Ga4Al2N4SbP in Cm / PET-OMat-S (machine-learned potential) / volume per atom: 15.0 Å³/atom
Ta5Cu in Cmmm / HSE06 / bulk modulus: 198 GPa
intermetallic WMoIrNi in Pmmm / r2SCAN / softest optical mode frequency at q = 0 (negative if unstable): 129.3 cm^-1
MnCo2Ge in Fm-3m, -1.5% biaxial strain in the (001) plane / PET-OMat-S (machine-learned potential) / volume per atom: 11.7 Å³/atom
lead cadmium tin telluride (PbCdSn2Te4) in P2/m, -1.6% uniaxial strain along [001] / PET-OMat-S (machine-learned potential) / total energy per atom referenced to zero strain: 0.965 meV/atom / uniaxial tensile stress (negative in compression): -0.593 GPa
K2NaSbS2Se2 in Fmm2 / PBEsol / average electronic part of the relative permittivity: 4.886 / polarization-averaged long-wavelength refractive index: 2.211
cobalt zinc germanide (Co2Zn2Ge) in P-3m1, -2.4% uniaxial strain along [11-20], other dimensions held / HSE06 / softest optical mode frequency at q = 0 (negative if unstable): 121.8 cm^-1
cesium rubidium thallium chloride (Cs2RbTlCl4) in I4/mmm / PBEsol / volume per atom: 37.3 Å³/atom
intermetallic NbCuIn2 in P4/mmm / r²SCAN+SOC / density of states within about 0.2 eV of the Fermi energy: 0.242 states/eV per atom / average v_F: 6.497 10⁵ m/s
CsCuClI in Cmcm / PBEsol / formation energy per atom: -1.14 eV per atom
BeAg2IBr3 in Cm / r2SCAN / volume per atom: 31.1 Å³/atom
Sc2Zr2Si3GeAs4 in Fmm2 / r2SCAN / density of states within about 0.4 eV of the Fermi energy: 0.494 states/eV per atom / highest zone-center phonon frequency of the computed cell: 293.0 cm^-1